Calculated properties

formula  symmetry  system  theory  remark  result
Fe adatom on bare WC(0001), W-terminated  -  -  RPBE  the same calculation in r2SCAN+rVV10 missed its lab check on barriers  hopping diffusion barrier in the easiest direction 0.270 eV
protolytic elimination of HCl from GeCl2(OH)2 + H2O to form GeCl(OH)3 in the gas phase  -  -  ωB97X-D3(BJ)  -  reaction entropy at 298 K and 1 bar 0.4 J/(mol K); zero-point contribution to the reaction enthalpy -5.5 kJ/mol
α-quartz SiO2  P3221  Ge on Si's site next to a vacancy of O, net spin 1 μB at charge +1 and 0 μB at charge 0, in a metastable form at charge 0  r2SCAN + one-dimensional multiphonon theory with HSE06 coupling  one charge is never the lowest (negative U); other routes probably dominate; such values missed their lab check badly, and real capture can be far faster  direct multiphonon capture cross-section at 300 K (electron capture at charge +1) 1.1e-21 cm²
amorphous In-Ga-Zn oxide (In:Ga:Zn = 1:3:2)  -  Ga atom (neighbours O at 1.86, 1.87 and 1.89 Å; H at 1.60 Å; nearest metal Zn at 2.92 Å; 1.6 Å from the defect) at an O vacancy holding one H (charge -1; as H on metal; the missing O was bonded to 2 Ga and 2 Zn; nearest metals Ga at 1.8 Å, Zn at 2.2 Å, Ga at 2.4 Å, Zn at 3.3 Å and Ga at 3.6 Å)  r2SCAN ΔSCF  not checked against measurements; a learned potential made the glass; metals trap two of the electrons, and in HSE06 such forms are almost never as stable as charge +1; without the cell's charged background, about 0.2 eV higher per unit of positive charge  core-level Ga 2p binding-energy shift (relative to its element's mean in the defect-free film) 0.16 eV
amorphous GaZnO_x (Ga/Zn = 2/1)  -  O atom (bonded to 2 Ga and 1 Zn; 2.81 Å from the defect) at an O vacancy with one H 3.0 Å away (charge -1; as H on metal; the missing O was bonded to 2 Ga and 2 Zn; the metals nearest to the vacant site are Ga at 1.1 Å, Ga at 1.7 Å, Zn at 2.5 Å, Ga at 3.2 Å and Zn at 3.4 Å)  r²SCAN  not checked against measurements; a learned potential made the glass; metals trap two of the electrons; includes a lasting rearrangement of the glass; without the cell's charged background, about 0.2 eV higher per unit of positive charge; with the core hole its sign may differ  initial-state O 1s binding-energy shift (relative to its element's mean in the defect-free film) 0.32 eV; initial-state O 1s binding-energy shift (relative to the same atom without the defect) -0.16 eV
the transition state of the gas-phase ligand exchange B(CH2CH3)(CH3)2 + Zn(C2H5)2 → B(CH2CH3)2(CH3) + Zn(C2H5)(CH3)  -  singlet path, step 2 of 2  ωB97X-D3(BJ)  -  magnitude of the imaginary frequency 211 cm-1; B-Zn distance (additional bond between the two reactants) 2.27 Å; B-Zn Mayer bond order (additional bond between the two reactants) 0.15; total Hirshfeld charge on the first reactant's atoms -0.21 e
amorphous In-Zn oxide (In:Zn = 1:2)  -  In atom (bonded to 6 O; to 5 O without the defect; 2.78 Å from the defect) at interstitial H (charge +1; as a hydroxyl; nearest metals Zn at 2.3 Å, In at 2.5 Å, In at 2.6 Å, In at 2.8 Å and In at 2.9 Å)  LAK on r2SCAN geometries  such values missed their lab check, which had only other elements; a learned potential made the glass  quadrupole coupling C_Q of ¹¹⁵In -344 MHz
wurtzite BeO  P63mc  Cr migration by the interstitial mechanism, path: the lowest for long-range travel, charge 0  r²SCAN  a rival form or path lies close; the supercell may bias an open shell's anisotropy; not checked against measurements  migration barrier at a hydrostatic volume change of -1.5% 1.662 eV; migration barrier at a hydrostatic volume change of +1.5% 1.586 eV; migration barrier at -2% biaxial strain in the (001) plane 2.175 eV; migration barrier at +2% biaxial strain in the (001) plane 1.158 eV; migration barrier at -1% strain under uniaxial stress along [100] in the most favourable orientation 1.583 eV; migration barrier at +1% strain under uniaxial stress along [100] in the most favourable orientation 1.465 eV
β-Ga2O3  C2/m  Sn on Ga's site next to interstitial H, charge 0, on the Ga site with 6 O at 1.94 to 2.07 Å, atom: O with 2 Ga at 1.86 Å and 1 Sn at 2.03 Å, 2.0 Å from the defect  r2SCAN ΔSCF  such values missed their lab check  core-level O 1s binding-energy shift (relative to the same site in the perfect crystal) 0.40 eV; core-level O 1s binding-energy shift (relative to the mean over O's sites in the perfect crystal) 0.52 eV; initial-state part of the O 1s shift (relative to the same site in the perfect crystal) 0.45 eV; final-state (screening) part of the O 1s shift (relative to the same site in the perfect crystal) -0.05 eV
bare Co(0001)  -  surface Co atom (bonded to 9 Co, and to Br of the adsorbate; level with the adsorbate-free surface's top heavy atom; one of 6 alike) beside intact adsorbed HfBr4, coverage 1.19 per nm²  r2SCAN on r2SCAN+rVV10 geometries  -  Bader charge of Co (ground state) 0.06 e; Bader charge of Co (with the core hole, counting its charge) -0.05 e; local spin moment of Co (ground state) 1.83 μB; local spin moment of Co (with the core hole) 0.51 μB
clean (-111) face of ZrO2 in the monoclinic phase  -  surface Zr atom (bonded to 6 O, and to Cl of the adsorbate; 1.1 Å below the adsorbate-free surface's top heavy atom; one of 2 alike) beside intact adsorbed SiHCl3, coverage 0.75 per nm²  r2SCAN+rVV10  at best metastable, as a reacted form is lower  shortest bond length Zr-O 2.06 Å; longest bond length Zr-O 2.28 Å; bond length Zr-Cl (to the adsorbate) 2.71 Å
wurtzite AlN  -  (Si_{Al}–Y_{Al}) defect complex, charge +1  r²SCAN  such values missed their lab check  initial-state N 1s binding-energy shift from the perfect crystal (one atom 1.2 Å from the defect's centre) 0.68 eV; initial-state N 1s binding-energy shift from the perfect crystal (one atom 2.3 Å from the defect's centre) 1.34 eV; initial-state N 1s binding-energy shift from the perfect crystal (one atom 2.4 Å from the defect's centre) 1.25 eV; initial-state N 1s binding-energy shift from the perfect crystal (one atom 2.7 Å from the defect's centre, the lower in value of 2 sorts there) -0.04 eV; initial-state N 1s binding-energy shift from the perfect crystal (one atom 2.7 Å from the defect's centre, the higher in value of 2 sorts there) 0.16 eV; initial-state N 1s binding-energy shift from the perfect crystal (one atom 3.2 Å from the defect's centre) 1.11 eV
dimethylaminosilane (DMAS) adsorbed on a bare Cu(110) slab  -  coverage 0.93 per nm², reacted: split into SiC2H8N (on Cu) and H (on Cu), 1 Si-H bond opened  rev-vdW-DF2  the same calculation in r2SCAN+rVV10 missed its lab check; other products may be lower  reactive adsorption energy from the gas (negative if exothermic) -1.61 eV
Pd  Fm-3m  I migration by the interstitial mechanism, under 1 bar of I2, as if the solution stayed dilute and no compound formed  r2SCAN+rVV10 + harmonic transition-state theory on rescaled r2SCAN geometries and vibrations  not checked against measurements; run without spin, though r2SCAN would give the crystal moments; the small cell strains the interstitial, raising its energy; the small cell strains the saddle, raising its energy; one saddle of the network is mostly a move of host atoms, with an assumed prefactor  log10 of the permeability in atoms/(m s) (100 °C) -45.2; log10 of the permeability in atoms/(m s) (400 °C) -16.8; log10 of the permeability in atoms/(m s) (800 °C) -3.6
solid Ta2(C3H9NSi)2(NMe2)6 (C3H9NSi has SMILES C[Si](C)(C)[N-2])  -  molecular crystal, space group P-1, 6 formula units per primitive cell  rev-vdW-DF2  -  mean Ta-N bond length 2.041 Å; mean bridged Ta-Ta distance 3.166 Å; shortest intermolecular H-H contact 2.12 Å; shortest intermolecular C-H contact 2.76 Å; shortest intermolecular C-C contact 3.33 Å
fluorinated monoclinic HfO2(-111), with 18.3 F per nm²  -  recoil ejection of HfF from the surface, kick 25° from the outward normal at a random open azimuth to the group HfF as a whole, which has 3 Hf-O and 4 Hf-F bonds to the surface and whose Hf lies 1.78 Å below the highest atom, 1.31 nm² cell at 0 K  r2SCAN molecular dynamics  not checked against measurements; may be off, as the trajectory didn't conserve energy well; it passes close to another atom; a weaker kick sends it skimming sideways, and might free it in the end; the threshold for a recoil of one of its atoms alone could be quite different  threshold recoil energy (at which the Hf leaves as HfF4) 12.8 eV
added Rh atom in a-La2O3  -  charge -1, Fermi level at mid-gap, mean over cells' lowest sites  DD-PBE0 on r2SCAN geometries  not checked against measurements; a learned potential made the glass; the glass settled further in some cells  solution energy (against a free Rh atom) -2.48 eV
W substituting for Al at the Σ5 (210)[001] symmetric tilt grain boundary in NiAl with the CsCl structure  -  one solute atom per 0.73 nm²  RPBE  not checked against measurements  Rice-Wang change in the work of separation per solute atom (negative if embrittling) (solute left where the cleavage finds it) 1.02 eV
gaseous WO(NMe2)2  -  name: bis(dimethylamido)oxotungsten  binary-encounter-Bethe (BEB) theory on G0W0 levels//ωB97X-D3(BJ)  not checked against measurements  total electron-impact ionization cross section at 50 eV 23.6 Å²; total electron-impact ionization cross section at 70 eV 24.8 Å²; total electron-impact ionization cross section at 100 eV 24.1 Å²; total electron-impact ionization cross section at 200 eV 19.1 Å²; total electron-impact ionization cross section at 500 eV 11.3 Å²; total electron-impact ionization cross section at 1000 eV 6.83 Å²
C-type La2O3  -  point defect Cl_{i}  DD-RSH-CAM  a lower state may be missing; r2SCAN misplaces the host's 4f levels; the host's gap may be too wide; the guest may have taken a host atom's site; this method missed its lab check  transition level above valence band (+1/0) 1.93 eV; transition level below conduction band (+1/0) 4.28 eV; transition level above valence band (0/-1) 2.33 eV; transition level below conduction band (0/-1) 3.89 eV
bare (111) face of Cu2O  -  O atom (in C11H19O2; bonded to C, and to Cu of the surface; one of 2 alike) of reacted 2,2,6,6-tetramethyl-3,5-heptanedione (enol) (split into C11H19O2 (on Cu) and H (on O)), coverage 0.81 per nm²  r2SCAN on r2SCAN+rVV10 geometries  another termination may be more stable; the surface is metastable, as it has a lower form; includes a rearrangement of the slab; other products may be lower; less sure, as electrons probably drifted into a level that the hole pulls down  Bader charge of O (with the core hole, counting its charge) -0.74 e; adsorbate's gain of Bader electrons with the core hole (which overstates the charge transfer) 0.26
a-InGaZnO (In:Ga:Zn = 2:1:1)  -  In atom (bonded to 5 O; 3.70 Å from the defect) at an O vacancy (charge +2; the missing O was bonded to 1 In and 2 Ga; nearest metals Ga at 1.7 Å, Ga at 2.2 Å, In at 2.3 Å, Zn at 3.1 Å and In at 3.3 Å)  r²SCAN  not checked against measurements; a learned potential made the glass; includes a lasting rearrangement of the glass; without the cell's charged background, about 0.2 eV higher per unit of positive charge; with the core hole its sign may differ  initial-state In 1s binding-energy shift (relative to its element's mean in the defect-free film) -0.14 eV; initial-state In 1s binding-energy shift (relative to the same atom without the defect) 0.00 eV
the aqueous cleavage of the Si-N bond of Si(NHSiH3)2(NH2)-NH2 (a cluster model of silicon nitride) by HF2⁻ with NH4⁺  -  3 further explicit waters, etchant at 1 mol/L, its parts already together, associative path  LC-ωPBE-D3(BJ)/SMD//B3LYP-D4  this method missed its lab check; the change with temperature is unreliable; ωB97M-V's Si-N barriers are far below those from measured etch rates  log10 of the Eyring rate per bond in s⁻¹ (80 °C, 1 mol/L of preassociated etchant) 8.0
HCOOH on Rh(111) with 3.0 preadsorbed CH2CHCH2 per nm²  -  1.01 nm² cell  r2SCAN+rVV10//rev-vdW-DF2  the same calculation in rev-vdW-DF2 missed its lab check on clean surfaces; the slab's lower magnetic state isn't used  adsorption energy (negative if bound) -0.82 eV